DFT results

NaAu3HfTe4 (P-43m, #215), +3.6% equibiaxial strain in (001), other strain components zero by PBEsol => CBM effective mass 0.11 mₑ
YGaO3 (P4mm), on the lattice of BiGaO3 by LDA => CBM effective mass 0.31 mₑ
LiLuNiPb (F-43m, #216) by r2SCAN => CBM effective mass 0.62 mₑ
Mg2Hg3SSe4 (R3m, #160) by r2SCAN (remark: doubtful: the gap is so narrow that the bands may be inverted) => CBM effective mass 0.05 mₑ
Li2MgSnTe4 (I-4, #82) by r2SCAN (remark: doubtful) => CBM effective mass 0.61 mₑ
MgCd2Cl6 (C2/m, #12) by rVV10 => CBM effective mass 0.38 mₑ
beta-CuCNS (R3m), -1.6% uniaxial strain along [11-20] by r2SCAN (remark: doubtful) => CBM effective mass 1.60 mₑ
Sc2GeO5 (C2/c, #15), uniaxial strain ε = -1% along [010] by PBEsol => CBM effective mass 0.84 mₑ